DFT results

## pristine amorphous HfO2, HfCl4 adsorbed on a full inhibitor layer of aniline (bound by aniline → C6H6N* + H*; 1.7 per nm²), less one molecule per cell,, 1.19 nm² cell
r²SCAN+rVV10 results
remark: not checked against measurements; one patch of a glass that a learned potential made; the reference layer relaxed to a lower form
ΔE_ads for the molecularly adsorbed state (negative = stable): -3.10 eV

## bare TiN(100), bis(ethylcyclopentadienyl)ruthenium adsorbed on a full inhibitor layer of iodoethane (bound by EtI → C2H5* + I*; 1.7 per nm²), less one molecule per cell,, 1.78 nm² cell
rev-vdW-DF2//r²SCAN+rVV10 results
remark: not checked against measurements
ΔE_ads for the molecularly adsorbed state (negative = stable): -1.34 eV

## SiO2(101) (α-cristobalite, 4.9 surface Cl/nm²), bis(cyclopentadienyl)ruthenium adsorbed, 1.63 nm² cell
optB88-vdW//r²SCAN+rVV10 results
remark: not checked against measurements
ΔE_ads for the molecularly adsorbed state (negative = stable): -0.63 eV